DFT results

[hybrid DFT (HSE06)] IGZO (InGaZnO4) in P2/m, Li-vacancy pair (Li_Zn–V_In), with its cations ordered, on the In site with 6 O neighbours at a mean 2.19 Å, net spin 1 μB at charge -1 and 2 μB at charge -2, in a metastable form at charge -1 (remark: may be a broken-symmetry spin state; one charge is never the lowest (negative U); the carrier's state changes on the way, so the curve is extrapolated; from an extrapolated curve; such barriers missed their lab check, and real ones can be far lower): classical capture barrier from the configuration-coordinate curves (electron capture at charge -1) = 0.16 eV, Marcus capture barrier (electron capture at charge -1) = 0.32 eV
[HSE06 on r²SCAN geometries] amorphous In-Ga-Zn-O (In:Ga:Zn = 2:3:1), O atom (neighbours Ga at 1.94 Å (which has 5 O), In at 2.12 Å (6 O), Ga at 2.14 Å (5 O), In at 2.25 Å (5 O); 3.74 Å from the defect) at an O vacancy holding one H (charge +1; as H on metal; the missing O was bonded to 1 In and 2 Ga; nearest metals Ga at 1.8 Å, In at 2.2 Å, Ga at 2.5 Å, Ga at 3.4 Å and Ga at 3.8 Å) (remark: such values missed their lab check; a learned potential made the glass; the sign means little, as η is near 1): quadrupole coupling C_Q of ¹⁷O = -2.57 MHz, field-gradient asymmetry η = 0.99